Computed values

Calculations on the gas-phase reaction GaMe2(tBu) → GaHMe2 + Me2C=CH2 with transition-state theory on PBE0-D3(BJ) (remark: not checked against measurements) yield a base-10 logarithm of the high-pressure limiting rate constant (in s⁻¹) at 200 °C of -4.1, a base-10 logarithm of the high-pressure limiting rate constant (in s⁻¹) at 300 °C of -1.3 and a base-10 logarithm of the high-pressure limiting rate constant (in s⁻¹) at 400 °C of 0.8.
With transition-state theory on ωB97M(2)//PBE0-D3(BJ), we obtain for the gas-phase reaction InH2(CF3) → InH + CHF3 (remark: not checked against measurements) a base-10 logarithm of the high-pressure limiting rate constant (in s⁻¹) at 200 °C of -12.4, a base-10 logarithm of the high-pressure limiting rate constant (in s⁻¹) at 300 °C of -7.9 and a base-10 logarithm of the high-pressure limiting rate constant (in s⁻¹) at 400 °C of -4.7.
With transition-state theory on ωB97M-V//PBE0-D3(BJ), we obtain for the gas-phase reaction Ge(OtBu)2 → Ge(OH)(OtBu) + Me2C=CH2 (remark: not checked against measurements) a base-10 logarithm of the high-pressure limiting rate constant (in s⁻¹) at 200 °C of -12.3, a base-10 logarithm of the high-pressure limiting rate constant (in s⁻¹) at 300 °C of -7.7 and a base-10 logarithm of the high-pressure limiting rate constant (in s⁻¹) at 400 °C of -4.5.
Calculations on the gas-phase reaction SiH3(OEt) → SiH4 + MeCHO with transition-state theory on ωB97M-V//PBE0-D3(BJ) (remark: not checked against measurements) yield a base-10 logarithm of the high-pressure limiting rate constant (in s⁻¹) at 200 °C of -19.2, a base-10 logarithm of the high-pressure limiting rate constant (in s⁻¹) at 300 °C of -13.5 and a base-10 logarithm of the high-pressure limiting rate constant (in s⁻¹) at 400 °C of -9.5.
Calculations on the gas-phase reaction Ga(OiPr) → Ga(OH) + propene with transition-state theory on ωB97M(2)//PBE0-D3(BJ) (remark: not checked against measurements) yield a base-10 logarithm of the high-pressure limiting rate constant (in s⁻¹) at 200 °C of -15.5, a base-10 logarithm of the high-pressure limiting rate constant (in s⁻¹) at 300 °C of -10.3 and a base-10 logarithm of the high-pressure limiting rate constant (in s⁻¹) at 400 °C of -6.7.
Calculations on the gas-phase reaction SeH(OiPr) → Se + iPrOH with transition-state theory on PBE0-D3(BJ) (remark: not checked against measurements; the products need a change of spin) yield a base-10 logarithm of the high-pressure limiting rate constant (in s⁻¹) at 200 °C of -4.9, a base-10 logarithm of the high-pressure limiting rate constant (in s⁻¹) at 300 °C of -1.7 and a base-10 logarithm of the high-pressure limiting rate constant (in s⁻¹) at 400 °C of 0.5.
With transition-state theory on ωB97M(2)//PBE0-D3(BJ), we obtain for the gas-phase reaction Si(tBu)Cl3 → SiHCl3 + Me2C=CH2 (remark: not checked against measurements) a base-10 logarithm of the high-pressure limiting rate constant (in s⁻¹) at 200 °C of -25.2, a base-10 logarithm of the high-pressure limiting rate constant (in s⁻¹) at 300 °C of -18.5 and a base-10 logarithm of the high-pressure limiting rate constant (in s⁻¹) at 400 °C of -13.8.
With transition-state theory on r2SCAN-D4//PBE0-D3(BJ), we obtain for the gas-phase reaction SnMe3(iBu) → SnHMe3 + Me2C=CH2 (remark: not checked against measurements) a base-10 logarithm of the high-pressure limiting rate constant (in s⁻¹) at 200 °C of -17.3, a base-10 logarithm of the high-pressure limiting rate constant (in s⁻¹) at 300 °C of -12.0 and a base-10 logarithm of the high-pressure limiting rate constant (in s⁻¹) at 400 °C of -8.2.
Calculations on the gas-phase reaction GeMe3(OiPr) → GeMe3(OH) + propene with transition-state theory on r2SCAN-D4//PBE0-D3(BJ) (remark: not checked against measurements) yield a base-10 logarithm of the high-pressure limiting rate constant (in s⁻¹) at 200 °C of -13.0, a base-10 logarithm of the high-pressure limiting rate constant (in s⁻¹) at 300 °C of -8.3 and a base-10 logarithm of the high-pressure limiting rate constant (in s⁻¹) at 400 °C of -5.0.
Calculations on the gas-phase reaction WHBr4 → WBr3 + HBr with transition-state theory on r2SCAN-D4//PBE0-D3(BJ) (remark: not checked against measurements; the products need a change of spin) yield a base-10 logarithm of the high-pressure limiting rate constant (in s⁻¹) at 200 °C of -8.1, a base-10 logarithm of the high-pressure limiting rate constant (in s⁻¹) at 300 °C of -4.2 and a base-10 logarithm of the high-pressure limiting rate constant (in s⁻¹) at 400 °C of -1.4.
Calculations on the gas-phase reaction PH2(NMe2) → PH3 + MeN=CH2 with transition-state theory on ωB97M-V//PBE0-D3(BJ) (remark: not checked against measurements) yield a base-10 logarithm of the high-pressure limiting rate constant (in s⁻¹) at 200 °C of -23.7, a base-10 logarithm of the high-pressure limiting rate constant (in s⁻¹) at 300 °C of -17.3 and a base-10 logarithm of the high-pressure limiting rate constant (in s⁻¹) at 400 °C of -12.7.
Calculations on the gas-phase reaction SiH3(NMe2) → SiH(NMe2) + H2 with transition-state theory on ωB97M-V//PBE0-D3(BJ) (remark: not checked against measurements) yield a base-10 logarithm of the high-pressure limiting rate constant (in s⁻¹) at 200 °C of -14.8, a base-10 logarithm of the high-pressure limiting rate constant (in s⁻¹) at 300 °C of -9.8 and a base-10 logarithm of the high-pressure limiting rate constant (in s⁻¹) at 400 °C of -6.3.
Calculations on the gas-phase reaction Al(OEt)3 → Al(OH)(OEt)2 + C2H4 with transition-state theory on ωB97M(2)//PBE0-D3(BJ) (remark: not checked against measurements) yield a base-10 logarithm of the high-pressure limiting rate constant (in s⁻¹) at 200 °C of -15.6, a base-10 logarithm of the high-pressure limiting rate constant (in s⁻¹) at 300 °C of -10.4 and a base-10 logarithm of the high-pressure limiting rate constant (in s⁻¹) at 400 °C of -6.7.
Calculations on the gas-phase reaction SiH3(OMe) → SiH2 + MeOH with transition-state theory on ωB97M(2)//PBE0-D3(BJ) (remark: not checked against measurements) yield a base-10 logarithm of the high-pressure limiting rate constant (in s⁻¹) at 200 °C of -22.2, a base-10 logarithm of the high-pressure limiting rate constant (in s⁻¹) at 300 °C of -15.9 and a base-10 logarithm of the high-pressure limiting rate constant (in s⁻¹) at 400 °C of -11.5.
With transition-state theory on r2SCAN-D4//PBE0-D3(BJ), we obtain for the gas-phase reaction Zn(OEt)2 → Zn(OH)(OEt) + C2H4 (remark: not checked against measurements) a base-10 logarithm of the high-pressure limiting rate constant (in s⁻¹) at 200 °C of -12.2, a base-10 logarithm of the high-pressure limiting rate constant (in s⁻¹) at 300 °C of -7.6 and a base-10 logarithm of the high-pressure limiting rate constant (in s⁻¹) at 400 °C of -4.3.
With transition-state theory on CCSD(T)//PBE0-D3(BJ), we obtain for the gas-phase reaction SbH2(OiPr) → SbH + iPrOH (remark: not checked against measurements; the products need a change of spin) a base-10 logarithm of the high-pressure limiting rate constant (in s⁻¹) at 200 °C of -7.6, a base-10 logarithm of the high-pressure limiting rate constant (in s⁻¹) at 300 °C of -4.0 and a base-10 logarithm of the high-pressure limiting rate constant (in s⁻¹) at 400 °C of -1.4.
With transition-state theory on ωB97M(2)//PBE0-D3(BJ), we obtain for the gas-phase reaction BMe2(NHMe) → BHMe2 + HN=CH2 (remark: not checked against measurements) a base-10 logarithm of the high-pressure limiting rate constant (in s⁻¹) at 200 °C of -15.9, a base-10 logarithm of the high-pressure limiting rate constant (in s⁻¹) at 300 °C of -10.8 and a base-10 logarithm of the high-pressure limiting rate constant (in s⁻¹) at 400 °C of -7.2.
With transition-state theory on ωB97M-V//PBE0-D3(BJ), we obtain for the gas-phase reaction Ga(NiPr2)3 → Ga(NHiPr)(NiPr2)2 + propene (remark: not checked against measurements) a base-10 logarithm of the high-pressure limiting rate constant (in s⁻¹) at 200 °C of -16.6, a base-10 logarithm of the high-pressure limiting rate constant (in s⁻¹) at 300 °C of -11.4 and a base-10 logarithm of the high-pressure limiting rate constant (in s⁻¹) at 400 °C of -7.7.
With transition-state theory on r2SCAN-D4//PBE0-D3(BJ), we obtain for the gas-phase reaction B(NiPr2)3 → BH(NiPr2)2 + iPrN=CMe2 (remark: not checked against measurements) a base-10 logarithm of the high-pressure limiting rate constant (in s⁻¹) at 200 °C of -12.8, a base-10 logarithm of the high-pressure limiting rate constant (in s⁻¹) at 300 °C of -8.1 and a base-10 logarithm of the high-pressure limiting rate constant (in s⁻¹) at 400 °C of -4.8.
Calculations on the gas-phase reaction Zr(NEt2)(OMe)3 → ZrH(OMe)3 + EtN=CHMe with transition-state theory on ωB97M-V//PBE0-D3(BJ) (remark: not checked against measurements; the saddle lies below the separated products) yield a base-10 logarithm of the high-pressure limiting rate constant (in s⁻¹) at 200 °C of -4.6, a base-10 logarithm of the high-pressure limiting rate constant (in s⁻¹) at 300 °C of -1.6 and a base-10 logarithm of the high-pressure limiting rate constant (in s⁻¹) at 400 °C of 0.6.
With transition-state theory on ωB97M-V//PBE0-D3(BJ), we obtain for the gas-phase reaction SbH2(nPr) → SbH3 + propene (remark: not checked against measurements) a base-10 logarithm of the high-pressure limiting rate constant (in s⁻¹) at 200 °C of -14.8, a base-10 logarithm of the high-pressure limiting rate constant (in s⁻¹) at 300 °C of -9.8 and a base-10 logarithm of the high-pressure limiting rate constant (in s⁻¹) at 400 °C of -6.3.
Calculations on the gas-phase reaction SiH3Ph → SiH2 + C6H6 with transition-state theory on PBE0-D3(BJ) (remark: not checked against measurements) yield a base-10 logarithm of the high-pressure limiting rate constant (in s⁻¹) at 200 °C of -15.6, a base-10 logarithm of the high-pressure limiting rate constant (in s⁻¹) at 300 °C of -10.5 and a base-10 logarithm of the high-pressure limiting rate constant (in s⁻¹) at 400 °C of -6.8.
Calculations on the gas-phase reaction HfCp2(NMe2)2 → HfCp2H(NMe2) + MeN=CH2 with transition-state theory on CCSD(T)//PBE0-D3(BJ) (remark: not checked against measurements) yield a base-10 logarithm of the high-pressure limiting rate constant (in s⁻¹) at 200 °C of -11.4, a base-10 logarithm of the high-pressure limiting rate constant (in s⁻¹) at 300 °C of -7.2 and a base-10 logarithm of the high-pressure limiting rate constant (in s⁻¹) at 400 °C of -4.2.
With transition-state theory on ωB97M(2)//PBE0-D3(BJ), we obtain for the gas-phase reaction Te(NHMe)2 → TeH(NHMe) + HN=CH2 (remark: not checked against measurements) a base-10 logarithm of the high-pressure limiting rate constant (in s⁻¹) at 200 °C of -9.8, a base-10 logarithm of the high-pressure limiting rate constant (in s⁻¹) at 300 °C of -5.7 and a base-10 logarithm of the high-pressure limiting rate constant (in s⁻¹) at 400 °C of -2.9.